Calculated properties

Within HSE12, Cs5RbCl2Br4 (space group C2/m) (remark: doubtful) is found to have a hole mass (harmonic mean over directions) of 1.800 m_e.
Within DFT (r2SCAN), SrMgSe2 (space group R3m, no. 160) is found to have a hole mass (harmonic mean over directions) of 0.413 m_e.
CdMg2S2Se (space group Imm2, no. 44) was studied in r2SCAN+D4 (remark: doubtful), where its hole mass (harmonic mean over directions) equals 0.862 m_e.
SrAg2Se2 (space group P-3m1, no. 164) was studied in AK13, where its hole mass (harmonic mean over directions) equals 0.511 m_e.
MgBeZn2Te4 (space group P3m1) was studied in DFT (r2SCAN), where its hole mass (harmonic mean over directions) equals 0.364 m_e.
PbSbO2I (space group P2_1/m, no. 11) was studied in AM05, where its hole mass (harmonic mean over directions) equals 1.156 m_e.
InGaAlPTe3 (space group Cm, no. 8) was studied in DFT (r2SCAN), where its hole mass (harmonic mean over directions) equals 0.667 m_e, its highest zone-centre vibration of the computed cell equals 382.2 cm⁻¹ and its energy of mixing from Ga2AlPTe3 and In2AlPTe3 in the Cm structure equals -2.315 meV/atom.
Within DFT (PBEsol), Li2CdSnSe2Te2 (space group C2, no. 5) is found to have a hole mass (harmonic mean over directions) of 0.401 m_e, a shear modulus (Hill average) of 11.39 GPa, a Young's modulus (Hill average) of 30.43 GPa, a Poisson's ratio (Hill average) of 0.336 and a longitudinal speed of sound in a polycrystal of 3.101 km/s.
Within SCAN+rVV10, Al2STeSe (space group Cc) (remark: doubtful) is found to have a hole mass (harmonic mean over directions) of 1.396 m_e.
Within DFT (r2SCAN), SiGe5P8 (space group Cc, no. 9) (remark: doubtful) is found to have a hole mass (harmonic mean over directions) of 0.625 m_e.
Within mTASK, InAl3P2Sb2 (space group R3m, no. 160) is found to have a hole mass (harmonic mean over directions) of 0.283 m_e.
Mg3SnSe4 (space group I-42m, no. 121) was studied in DFT (PBEsol), where its hole mass (harmonic mean over directions) equals 0.712 m_e, its elastic constant C11 equals 51.80 GPa, its elastic constant C12 equals 39.91 GPa, its elastic constant C13 equals 39.44 GPa and its elastic constant C33 equals 48.45 GPa.